## TcTe2O6 [P4bm]
r²SCAN results
net spin moment: 0.0 μ_B/atom

## LiCr₄GaC₂ [#51]
r²SCAN results
net spin moment: 0.0 μ_B/atom

## Y2Pt3Si [P21/m]
r²SCAN results
net spin moment: 0.0 μ_B/atom

## FeRu₃Os₂Al₄ [#123]
r²SCAN results
net spin moment: 0.0 μ_B/atom

## La₂Pd₂O₇ [#227]
r²SCAN results
net spin moment: 0.0 μ_B/atom

## Ag₂Cd₂Te₃ [#166]
r²SCAN results
net spin moment: 0.0 μ_B/atom

## spinel ZnSc₂S₄
r²SCAN+rVV10 results
net spin moment: 0.0 μ_B/atom

## ThTi6N2 [P1]
r²SCAN results
remark: the magnetic order is undecided
net spin moment: 0.0 μ_B/atom

## Pd5C3Bi [P-3m1]
r²SCAN results
net spin moment: 0.0 μ_B/atom

## YCoC [#63]
r²SCAN results
net spin moment: 0.0 μ_B/atom

## Rb₃Fe₂GaO₆ [#17]
r²SCAN results
net spin moment: 0.0 μ_B/atom

## MgCu₂₃Al₈ [#225]
r²SCAN results
net spin moment: 0.0 μ_B/atom

## RhSbSe₃ [#62]
vdW-DF3-opt2 results
net spin moment: 0.0 μ_B/atom

## MgBeO2 [Pna21]
r²SCAN results
net spin moment: 0.0 μ_B/atom

## LaAgSb₂O₅ [#29]
r²SCAN+rVV10 results
net spin moment: 0.0 μ_B/atom

## Ca2YP [P4/nmm]
r²SCAN results
remark: the magnetic order is undecided
net spin moment: 0.0 μ_B/atom

## YInHfTe₅ [#1]
r²SCAN+rVV10 results
net spin moment: 0.0 μ_B/atom

## TeO₂F [#44]
r²SCAN results
net spin moment: 0.0 μ_B/atom

## Lu6CdSnO12 [Pcca]
HSE06 results
net spin moment: 0.0 μ_B/atom

## LuFe₁₂B₆ [#166]
r²SCAN results
net spin moment: 1.4 μ_B/atom

## Ta₅Ge [#52]
r²SCAN results
net spin moment: 0.0 μ_B/atom

## Cs₃SiTe₃ [#12]
r²SCAN results
net spin moment: 0.0 μ_B/atom

## YV₅Co₃ [#25]
r²SCAN results
net spin moment: 0.1 μ_B/atom

## pentatitanium trisilicide [#140]
r²SCAN results
net spin moment: 0.0 μ_B/atom

## V3CS2 [R-3m]
r²SCAN results
net spin moment: 0.0 μ_B/atom

## Cu₄ZrO₄ [#1]
r²SCAN results
net spin moment: 0.0 μ_B/atom

## BaCuCdAlSe₄ [#82]
r²SCAN+rVV10 results
net spin moment: 0.0 μ_B/atom

## FeGaGe₂ [#65]
r²SCAN results
net spin moment: 0.0 μ_B/atom

## GaVO3 [P63/mmc]
HSE06 results
net spin moment: 0.4 μ_B/atom

## V₂Fe₂C₃ [#12]
r²SCAN results
net spin moment: 0.0 μ_B/atom

## La2Mo2Te5 [P21/m]
r²SCAN+rVV10 results
remark: the magnetic order is undecided
net spin moment: 0.0 μ_B/atom

## Fr₂Te [#225]
r²SCAN results
net spin moment: 0.0 μ_B/atom